First-principles data

| formula | space group | system | method | remark | result |
|---|---|---|---|---|---|
| amorphous In-Ga-Zn-O (In:Ga:Zn = 1:4:1) | - | Ga atom (neighbours O at 1.90, 1.93, 1.93, 1.98 and 2.02 Å; nearest metal Ga at 2.97 Å; 3.43 Å from the defect) at interstitial H (charge 0; as H on metal; nearest metals Zn at 2.0 Å, Ga at 2.1 Å, Ga at 2.6 Å, Ga at 2.9 Å and Ga at 3.2 Å) | LAK on r2SCAN geometries | a learned potential made the glass; the isotropic part lacks core polarization; this form is never the stable one in HSE06 | isotropic ⁶⁹Ga hyperfine coupling -19.0 MHz; principal ⁶⁹Ga hyperfine value (smallest in size) -18.5 MHz; principal ⁶⁹Ga hyperfine value (middle in size) -19.1 MHz; principal ⁶⁹Ga hyperfine value (largest in size) -19.4 MHz |
| the 180° domain wall on (10-10) in wurtzite GaP | - | the zigzag inversion boundary IDB*, at -3% biaxial strain across the polar axis | DFT-PBEsol | not checked against measurements | barrier for the whole wall to move one step 591.9 mJ/m²; change in polarization across the wall 201.2 μC/cm² |
| rutile SnO2 | - | Fe interstitial, best-case growth conditions for incorporation, μ_Fe = -0.11 eV with the elemental standard state as zero | r2SCAN with HSE06 band edges | a lower state may be missing; not checked against measurements | formation energy with Fermi level at valence band top (charge +2) -3.21 eV |
| amorphous ZrO2 on amorphous Al2O3 | - | O atom (bonded to 3 Al at 1.78 to 1.84 Å; 3.4 Å from the defect's centre; 4.6 Å into the amorphous Al2O3 from the interface) at an O vacancy (charge +2; 5.2 Å into the amorphous Al2O3 from the interface) in a stack | r2SCAN ΔSCF on HSE06 geometries | atoms' shifts narrowly missed their lab check; one small model of the interface; includes a wider rearrangement of the stack | core-level O 1s binding-energy shift (relative to the same atom without the defect) 1.74 eV |
| N on O's site with added H near the interface of amorphous HfO2 on amorphous InGaZn4O7 | - | 0.5 Å into the amorphous InGaZn4O7 from interface 1 | TASK | one site in one model; shallow levels aren't counted; the passivant doesn't stay bonded at the defect; a nearby site is lower; a lower state of another sort isn't counted; includes a wider rearrangement of the stack; its depth differs with its charge | stable charge with the Fermi level at the VBM of amorphous InGaZn4O7 4 e; stable charge with the Fermi level at the CBM of amorphous InGaZn4O7 0.00 e |
| amorphous In-Ga-Zn-O (In:Ga:Zn = 5:1:6) | - | Zn atom (bonded to 4 O at 1.92 to 2.06 Å), pristine, quenched model 3 | DFT (r2SCAN) | such values missed their lab check; a learned potential made the glass | quadrupole coupling C_Q of ⁶⁷Zn 23.9 MHz; field-gradient asymmetry η 0.30 |
| clean (100)-oriented TiN surface | - | HfCl4 adsorbed on a full inhibitor layer of 3-hexyne (bound by hexyne → C6H9* + ½ H2; 2.8 per nm²), at a gas pressure of 10 Pa, in a 1.78 nm² simulation cell | transition-state theory on rev-vdW-DF2//r2SCAN+rVV10 | not checked against measurements; its electronic state is in doubt; with estimated vibrations | log10 of the equilibrium fractional coverage by the intact molecule, ignoring reactions (250 °C) -10.1 |
| fcc Rh Σ3(111)[1-10] symmetrical tilt grain boundary with F solute | - | solute coverage of one atom per 0.75 nm² | DFT (r2SCAN) | this method missed its lab check | segregation energy from a substitutional site in bulk Rh (negative if bound) (most stable site) -0.17 eV |
| free-standing (111) slab of polar orthorhombic (Pca21) ZrO2 with 5 cation layers | - | bulk P along [001], HF surface density of 4 per 46 Å² on each of the two faces | r2SCAN+rVV10 | not checked against measurements; some molecules are loosely bound and turn easily; sensitive to the arrangement of H; the k-mesh can miss a band edge | electron affinity (from the bulk band edge, polarization's positive face) 2.20 eV; electron affinity (from the bulk band edge, polarization's negative face) 4.46 eV |
| B–O hydrolysis assisted by H3PO4(aq) in borosilicate glass modeled as the B(OH)F–OSi(OH)3 cluster | - | 3 extra explicit H2O, [etchant] = 1 M, associative pathway | LC-ωPBE-D3(BJ)/SMD//B3LYP-D4 | this method missed its lab check; in ωB97M-V/SMD it lies below a neighboring minimum, so is no barrier from that side | Gibbs energy of the second transition state relative to the separated reactants (H transfer, 25 °C) 3.3 kJ/mol |
| atomic Al adsorbed on Al/Sc-terminated Al3Sc(111) precovered with 9.5 C per nm² | - | surface cell area 1.16 nm² | RPBE//rev-vdW-DF2 | the same calculation in rev-vdW-DF2 missed its lab check on clean surfaces; the surface itself rearranges; the layer rearranges into a lower form than its reference; may include a further rebuilding of the surface | formation energy (against Al(s)) 0.21 eV; change in adsorption energy from the clean surface (positive if weaker) 0.11 eV |
| iridium cluster (n = 5) on a monolayer WS2 support | - | lowest-energy geometry found, no chemical reaction with the support | r2SCAN+rVV10 | this method missed its lab check; rests on an intact structure that is metastable against reacting with the surface | energy to split into adsorbed clusters of 3 and 2 atoms 4.46 eV |
| clean Co(0001) | - | Mo atom (bonded to 6 C, and to 2 Co of the surface) of intact adsorbed Mo(CO)6, areal coverage of 1.19 per square nanometer | r2SCAN on r2SCAN+rVV10 geometries | at best metastable, as a reacted form is lower | Bader charge of Mo (ground state) 1.29 e; Bader charge of Mo (with the core hole, counting its charge) 0.94 e; adsorbate's gain of Bader electrons with the core hole (which overstates the charge transfer) 0.97 |
| Ru(0001)-(2×2) with 0.25 ML of O in hcp sites | - | C atom (bonded to 2 H, C and Al; one of 3 alike) of intact adsorbed AlEt3, areal coverage of 0.99 per square nanometer | r2SCAN on r2SCAN+rVV10 geometries | - | Bader charge of C (ground state) -0.59 e; Bader charge of C (with the core hole, counting its charge) -1.31 e; adsorbate's gain of Bader electrons with the core hole (which overstates the charge transfer) 0.38 |
| clean Cu(111) | - | (diethylamino)trimethylsilane adsorbed, 0.88 nm² supercell | transition-state theory on optB88-vdW//r2SCAN+rVV10 | not checked against measurements | Arrhenius activation energy of molecular desorption (250 °C) 0.81 eV; log10 of the rate constant of molecular desorption in s⁻¹ (150 °C) 7.8; log10 of the rate constant of molecular desorption in s⁻¹ (250 °C) 9.7; log10 of the rate constant of molecular desorption in s⁻¹ (350 °C) 11.0; log10 of the rate constant of molecular desorption in s⁻¹ (450 °C) 11.8 |
| the gas-phase reaction ZnMe(NHMe) → ZnHMe + HN=CH2 | - | - | CCSD(T)//PBE0-D3(BJ) | not checked against measurements | reaction enthalpy at 298 K 120.3 kJ/mol |
| gas-phase reaction [MgBr2]2 → 2 MgBr2 | - | - | ωB97M(2)//PBE0-D3(BJ) | not checked against measurements | dissociation enthalpy at 298 K 156.7 kJ/mol |
| (101) face of alpha-cristobalite SiO2 carrying 4.9 hydroxyls per square nanometre as single silanols | - | O atom (in C3H9O3Si; bonded to O and Si; accepting an H bond from O) of the adsorbed product of the step O-SiMe3* + O3 → O-SiMe2(OOOMe)* (earlier: SiMe3(NMe2) binds at O-H and loses NMe2 as HNMe2), areal coverage of 0.61 per square nanometer | r2SCAN ΔSCF on r2SCAN+rVV10 geometries | not checked against measurements; the product may have lower forms; less sure, as electrons probably drifted into a level that the hole pulls down | core-level O 1s binding-energy shift (relative to O bonded to O in gaseous O3) -2.76 eV; final-state (screening) part of the O 1s shift (relative to O bonded to O in gaseous O3) -1.79 eV |
| amorphous In-Ga-Zn-O (In:Ga:Zn = 1:3:6) | - | O atom (bonded to 1 In, 1 Ga and 1 Zn; 3.98 Å from the defect) at an O vacancy holding one H (charge -1; as H on metal; the missing O was bonded to 1 Ga and 2 Zn; nearest metals Ga at 1.5 Å, Zn at 1.7 Å, Zn at 1.8 Å, Zn at 2.7 Å and Ga at 3.3 Å) | DFT (r2SCAN) | such values missed their lab check; a learned potential made the glass; metals trap two of the electrons, and in HSE06 such forms are almost never as stable as charge +1 | quadrupole coupling C_Q of ¹⁷O 5.39 MHz; field-gradient asymmetry η 0.37 |
| Si-site C near the boundary between SiO2 and polar-face 4H-SiC | - | 0.8 Å into the 4H-SiC from interface 1, the Si face, (0001), of 4H-SiC against SiO2, at a site bonded to 3 C + 1 O | TASK | one site in one model; not converged with the cell's size; the same calculation in HSE06 missed its lab check | transition level above valence band of 4H-SiC (0/-2) 2.56 eV |
| gas-phase dissociative electron attachment e⁻ + AlCl(OiPr) → Al(OiPr) + Cl⁻ | - | - | r2SCAN-D4//ωB97X-D3(BJ) | not checked against measurements | thermochemical threshold energy at 0 K -0.29 eV |
| the gas-phase oxidative addition Ir(Me-amd)(CO)2 + H2 → IrH2(Me-amd)(CO)2 | - | Me-amd: N,N'-dimethylacetamidinate | ωB97X-D3(BJ) | - | reaction entropy at 298 K and 1 bar -123.4 J/(mol K); zero-point contribution to the reaction enthalpy 19.0 kJ/mol |
| cyclo[C(CH3)(SiH2)CHCHCHCH](ad) → CH3C5H4(ad) + SiH2(ad) on PtSi(011) (Si-terminated, axes b < a < c) | - | - | rev-vdW-DF2 | this method missed its lab check | activation barrier from the adsorbed reactant 1.06 eV |
| InGaZnO4 in the amorphous phase | - | O atom (neighbours Ga at 1.85 Å (which has 4 O), In at 2.15 Å (6 O), In at 2.37 Å (4 O), In at 2.44 Å (4 O); 3.06 Å from the defect) at an O vacancy (charge 0; the missing O was bonded to 2 In and 1 Zn; nearest metals In at 1.7 Å, In at 2.0 Å, Zn at 2.6 Å, Ga at 3.4 Å and Ga at 3.7 Å) | DFT (r2SCAN) | such values missed their lab check; a learned potential made the glass | quadrupole coupling C_Q of ¹⁷O 3.69 MHz; field-gradient asymmetry η 0.72 |
| amorphous HfO2 with 6.7 OH per nm² | - | reaction O-H* + Ru(dmbd)(CO)3 → O-Ru(CO)3(dmbd·H)* (Ru(dmbd)(CO)3 = tricarbonyl(2,3-dimethylbutadiene)ruthenium), 1.19 nm² cell, gas at 10 Pa | transition-state theory on optB88-vdW//r2SCAN+rVV10 | r2SCAN+rVV10 missed its lab check on sticking probabilities; a lower path may exist; one patch of a glass that a learned potential made; with estimated vibrations | log10 of the rate constant of the reaction from the adsorbed state in s⁻¹ (250 °C) -3.5 |
| amorphous In-Ga-Zn oxide (In:Ga:Zn = 2:1:3) | - | Zn atom (bonded to 4 O; 3.28 Å from the defect) at interstitial H (charge -1; as a hydroxyl; nearest metals In at 2.5 Å, Zn at 2.7 Å, In at 2.8 Å, In at 2.8 Å and In at 3.1 Å) | DFT (r2SCAN) | such values missed their lab check; a learned potential made the glass; it may ionize in a larger cell; metals trap two of the electrons, and in HSE06 such forms are almost never as stable as charge +1; includes a lasting rearrangement of the glass | quadrupole coupling C_Q of ⁶⁷Zn -21.6 MHz; field-gradient asymmetry η 0.75 |
| the aqueous cleavage of the Si-N bond of SiF3-NHSiH3 (a cluster model of silicon nitride) by HF with H3O⁺ | - | 3 further explicit waters, etchant at 1 mol/L, its parts already together, associative path | PBE0-D3(BJ)/SMD//B3LYP-D4 | this method missed its lab check; rough, as its top isn't a saddle; ωB97M-V's Si-N barriers are far below those from measured etch rates | Gibbs energy barrier at 25 °C (largest rise from the reactants or any minimum reached first, even off the path) 54.5 kJ/mol; log10 of the Eyring rate per bond in s⁻¹ (25 °C, 1 mol/L of preassociated etchant) 3.2 |
| NiAl intermetallic | Pm-3m | step along [010] on the Al-ended (100) surface, stepped (201) surface, 5.7 Å terraces separated by unreconstructed monolayer-high steps, edge termination favored by PBEsol at the middle of the chemical potential range, least coordinated site Al with 8 neighbors, 0.5 Al atoms per period short of the bulk-plus-terrace count | r2SCAN+rVV10 on rescaled PBEsol geometries | such dipoles came out smaller than the few measured ones | step dipole moment per period (positive if it lowers the work function) -0.181 D |
| argutite (GeO2) | - | Zn substituting for Ge | DD-RSH-CAM | a charge may not be stable; the host's gap may be too wide | transition level above valence band (0/-1) 1.46 eV; transition level below conduction band (0/-1) 3.78 eV; transition level above valence band (-1/-2) 1.49 eV; transition level below conduction band (-1/-2) 3.74 eV |
| bare Ru(0001) versus amorphous SiO2 with 4.1 OH per nm² | - | initial uptake of HfI4 after the inhibitor butanal (100 Pa; a full layer wherever it stays), precursor at 10 Pa | transition-state theory on rev-vdW-DF2//r2SCAN+rVV10 (no better than guessing on published processes) | this method missed its lab check on sticking probabilities; first steps on ideal surfaces, not a film's selectivity; one patch of a glass that a learned potential made; the reference surface relaxed to a lower form; the slab has a lower form; this approach missed its lab check on selectivity; uptake on Ru(0001) is rough | log10 of the uptake rate on Ru(0001) over that on SiO2 (150 °C) -4.5; log10 of the uptake rate on Ru(0001) over that on SiO2 (250 °C) -4.8; log10 of the uptake rate on Ru(0001) over that on SiO2 (350 °C) -4.7 |
| a-In-Ga-O (cation ratio In:Ga = 1:1) | - | O atom (bonded to 3 In and 1 Ga; 3.22 Å from the defect) at an O vacancy (charge 0; the missing O was bonded to 3 In; nearest metals In at 1.7 Å, In at 1.9 Å, In at 2.6 Å, Ga at 3.4 Å and Ga at 3.5 Å) | DFT (r2SCAN) | not checked against measurements; a learned potential made the glass; with the core hole its sign may differ | initial-state O 1s binding-energy shift (relative to its element's mean in the defect-free film) 0.26 eV; initial-state O 1s binding-energy shift (relative to the same atom without the defect) -0.13 eV |
| (0001)-oriented hexagonal La2O3 with a hydroxyl-terminated surface carrying 10.0 OH sites per nm² | - | HfCl4 adsorbed, 1.20 nm² supercell | ωB97M-V//r2SCAN+rVV10 | not checked against measurements; includes a rearrangement of the surface; the slab has a lower form; the surface has many forms, and lower ones may exist | molecular adsorption energy (negative if bound) -4.02 eV |